First-principles data

compound, method, result
P63/mmc Ti(0001) on P-6m2 InSe(0001), r2SCAN+rVV10, closest atomic contact across the interface 2.48 Å; interface dipole potential step ΔV -0.704 eV
Fm-3m MgSe(100) on Fd-3m C(100), r2SCAN+rVV10, closest atomic contact across the interface 1.96 Å
scandium monosulfide (100)/antimony trisulfide (100), r2SCAN+rVV10, closest atomic contact across the interface 2.51 Å; interface dipole potential step ΔV -1.36 eV
ThNi2(0001)/hexagonal molybdenum ditelluride (0001), r2SCAN+rVV10, closest atomic contact across the interface 2.50 Å; interface dipole potential step ΔV 0.315 eV